DFT results

Compound & Space group & Method & Remark & Formation energy from the elements [eV/atom] & experiment \\
\hline
MgS & F-43m & DFT-r2SCAN & doubtful: it includes the strain energy of another functional's geometry & -1.7 & MgS (Fm-3m): formation enthalpy = -84.39 kcal/mol (298 K) \\
intermetallic TiWPtAl & P4mm & TPSS & - & -0.4 & - \\
ordered InAs0.25Sb0.75 & P-43m & DFT-r2SCAN & - & -0.3 & - \\
SrAl2PbO6 & P4/mmm & MACE-MPA-0 (machine-learned potential) & - & -2.4 & - \\
hafnium tungsten cobalt silicide HfWCo2Si2 & Pmc21 & DFT-PBE & - & -0.6 & - \\
manganese germanide Mn3Ge & Pm-3m & DFT-PBEsol & - & -0.1 & - \\
ordered Hf0.5Zr0.5O2 & Pmmn & MACE-MPA-0+D3(BJ) (machine-learned potential) & - & -3.7 & - \\
iron aluminum bismuth nitride Fe6AlBiN2 & Fm-3m & PET-OMat-S (machine-learned potential) & - & 0.0 & - \\
ordered Ge1.25Si0.75C & Pm & PBE+rVV10L & doubtful: it includes the strain energy of another functional's geometry & 0.5 & - \\
intermetallic Li2AgAl & Fm-3m & DFT (LDA) & - & -0.2 & - \\
magnesium mercury zinc telluride Mg3Hg2ZnTe6 & P3m1 & PET-MAD-S 1.6 (machine-learned potential) & - & -0.7 & - \\
SnPbSi2O8 & Pmmm & MACE-MPA-0 (machine-learned potential) & - & -1.8 & - \\
intermetallic Ni2CuIn3 & Cmmm & DFT (LDA) & - & -0.2 & - \\
WPI & P-6m2 & PBE+D3(BJ) & - & 0.2 & - \\
barium tin zirconium oxide Ba2SnZrO6 & P4/mmm & DFT-PBE & - & -2.8 & - \\
TiSiC2 & P63mc & PBE+SOC & - & -0.1 & - \\